Formula; Case; Functional; Remark; Molecular adsorption energy (negative if bound) [eV]
bare Mo(110); (benzene)(1,3-cyclohexadiene)ruthenium adsorbed, 1.12 nm² cell; r2SCAN+rVV10; "crowded by its periodic images; the adsorbed molecule has a nearly broken bond"; -5.17
amorphous SiO2 with 4.1 OH/nm²; "HfCl4 adsorbed on a full inhibitor layer of butylphosphonic acid (bound by BuPO3H2 + OH* → PC4H10O3* + H2O; 3.4 per nm²), less one molecule per cell,, 1.45 nm² cell"; HSE06-D3(BJ)//r2SCAN+rVV10; "not checked against measurements; one patch of a glass that a learned potential made; the slab has a lower form"; -2.40